Computed values

At the r2SCAN+rVV10 level, wurtzite GaN with Ca on 12.5% of the cation sites and Sn on 12.5% of the cation sites (stress-free, one quasi-random Ga36Ca6Sn6N48 cell, single domain) shows a clamped-ion piezoelectric stress constant e33 of -0.73 C m⁻², an e33, ionic part of 1.83 C m⁻² and a clamped-ion elastic constant C33 of 386 GPa.

According to DFT-LDA, monoclinic (P21/c) ZrO2 with Sn on 6.25% of the cation sites and uncompensated vacancies on 1.56% of the O sites (stress-free, one quasi-random Zr30Sn2O63 cell) (remark: not checked against measurements) has a direction-averaged clamped-strain static permittivity of 20.3, an average ion-clamped dielectric constant ε∞ of 5.43, a lowest principal low-frequency permittivity at constant strain, electronic plus ionic of 16.6, an intermediate principal static κ at fixed strain of 21.0 and a greatest principal value of the static relative permittivity tensor at zero strain change of 23.2.

According to LDA on r2SCAN+rVV10 geometries, a free-standing (110) film of 4 cation layers cut from non-polar orthorhombic (Pbcn) ZrO2 (indexed on a 5.0 × 5.6 × 5.2 Å cell, bare) (remark: not checked against measurements; the Pbcn crystal isn't quite a minimum; it may have no barrier to the lower form; only metastable) has a surface energy per unit area (mean of both faces) of 1.46 J/m^2, a relative energy with the bulk monoclinic (P21/c) phase set to zero of 642.8 meV per cation and a magnitude of the vacuum potential step across the slab of 0.00 eV.

According to r2SCAN ΔSCF on r2SCAN+rVV10 geometries, an N atom (bonded to 2 Si and 2 Ti of the surface) of reacted NO (split into N (on Si and Ti) and O (on Si and Ti)) on clean (001) face of TiSi₂ in the C54 structure (areal coverage of 0.64 per square nanometer) (remark: its lab check passed, but had no case like this; the thin slab distorts; the surface is metastable, as it has a lower form; other products may be lower) has a N 1s core-electron binding energy (CEBE) from EF on a scale anchored to one measured line of 396.80 eV.

At the CCSD(T)//PBE0-D3(BJ) level, the gas-phase reaction Ga(OiPr) → GaH + Me2CO (remark: not checked against measurements) shows a reaction enthalpy ΔHr at T = 298 K of 182.4 kJ/mol.

At the one-shot HSE06 on r2SCAN+rVV10 orbitals and geometries level, a free-standing (011) slab of polar orthorhombic (Pca21) Hf₀.₅Zr₀.₅O₂ with 8 cation layers (polar axis c, Hf and Zr in alternate planes, at -1.5% biaxial strain, with 1 × (OH⁻ added on the positive face and H⁺ added on the negative face) per 36 Å² cell) (remark: this method missed its lab check; sensitive to the arrangement of H; the k-mesh can miss a band edge) shows a depth of the bulk valence band maximum below the vacuum level of the positive polar face of 7.99 eV and an E_vac − E_VBM(bulk) at the negative polar surface of 7.07 eV.

At the ωB97M-V//ωB97X-D3(BJ) level, the fragmentation of gaseous CoF₂(OH) into CoF₂ and OH⁻ upon electron capture (remark: not checked against measurements) shows a minimum energy thermochemically required for the reaction at 0 K of 0.30 eV.

At the r2SCAN ΔSCF level, Mg on Ga's site next to a vacancy of N in wurtzite GaN (P63mc) (charge +2, atom: Mg with 3 N at 1.96 to 1.97 Å, part of the defect) (remark: such values missed their lab check, which had only other elements; the frozen core may make Mg's shifts 10 to 20% too large) shows a Mg 2p BE shift referenced to the magnesium-on-gallium defect with charge -1 of 2.01 eV, a Mg 2p BE shift due to initial-state effects, relative to the Mg-on-Ga defect at q = -1 of 1.99 eV and a final-state component of the Mg 2p CLS (vs. Mg_Ga with q = -1) of 0.02 eV.

According to HSE06 hybrid DFT, AlB2-type TiB2 (P6/mmm) (r2SCAN structure) has an average Fermi velocity of 7.77 ×10⁵ m/s.

According to ωB97M-V//ωB97X-D3(BJ), the gas-phase reaction e + IrFCl₂ → IrFCl + Cl⁺ + 2e (remark: not checked against measurements) has a minimum energy thermochemically required for the reaction at 0 K of 15.41 eV.

At the DD-PBE0 level, N_O in amorphous In-Ga oxide (In:Ga = 1:2) (where the host O had one 1.82 Å bond to Ga and two bonds to In of 2.10 and 2.21 Å) (remark: a learned potential made the glass; not checked against measurements, and a related check on crystals missed; one site in one model) shows a ΔE for filling V_O with ½N₂ (q = 0 → -1, EF = E_CBM, negative if favorable) of -0.16 eV and a ΔE for filling V_O with ½N₂ (q = +2 → -1, EF = E_CBM, negative if favorable) of -1.66 eV.

At the r2SCAN+rVV10 level, individual Co atom on a free-standing 1H-WSe₂ membrane with a defect cut from its upper face by removing one W and three Se atoms bonded to it (binding site reached from above, in-plane periodic sheet, 77 atoms per cell excluding the adatom) shows a highest occupied level relative to vacuum on the atom side of -5.03 eV and a LUMO energy relative to the vacuum level on the atom's side of -4.35 eV.